First-principles data

| compound | space group | case | theory | remark | adsorption energy per O atom relative to ½ O2 (negative = bound, no ZPE) [eV] |
|---|---|---|---|---|---|
| MoP | P-6m2 | free-standing 0.65 nm thick (11-20) film, 4 atomic layers, with 5.6 O atoms/nm² adsorbed in an ordered layer on the top face | r2SCAN | not checked against measurements; magnetic here, unlike the bulk, perhaps spuriously | -3.37 |
| WC | P-6m2, hexagonal | unsupported (0001) film with a thickness of 1.28 nm, made, thickness 9 atomic layers, two W-terminated surfaces, plus an ordered top-side O adlayer, areal density 6.8 at./nm² | PBEsol on rescaled r2SCAN geometries | not checked against measurements | -4.82 |